DFT results

crystal	case	method	remark	share of the conduction band edge on V [%]	spin splitting of the conduction band edge (minority minus majority) [eV]
R3m InGaZnO<sub>4</sub> with 11.1% of the In atoms replaced by V (1.4×10²¹ cm⁻³)	crystal with Ga and Zn in separate layers, periodic array of neutral dopants, at the undoped r2SCAN lattice, site symmetry m, no spin-orbit coupling	r2SCAN meta-GGA	not checked against measurements; another form is close in energy, and other methods may prefer it; the relaxation didn't fully converge	2.6	0.001
Ge:V (Fd-3m, 3.12 at.% substitutional, N_V = 1.4×10²¹ cm⁻³)	periodic array of neutral dopants, at the undoped r2SCAN lattice, no spin-orbit coupling, conduction band edge taken at L	LAK on r2SCAN geometries	not checked against measurements	3.9	0.030